DFT results

TASK run on an O vacancy with added 2 H near the interface of amorphous Al2O3 on amorphous InGaZn4O7, 0.4 Å into the amorphous Al2O3 from interface 2 (remark: one site in one model; one charge is only metastable; includes a wider rearrangement of the stack; the same calculation in HSE06 missed its lab check) finished: transition level above valence band of amorphous InGaZn4O7 (+2/+1) = 3.68 eV
HSE run on near-interface oxygen vacancy in a-HfO2/a-InGaZn4O7, at a depth of 5.4 Å in amorphous HfO2 from interface 1 (remark: one site in one model; one charge is only metastable; this method missed its lab check) finished: transition level above valence band of amorphous InGaZn4O7 (+1/0) = 3.52 eV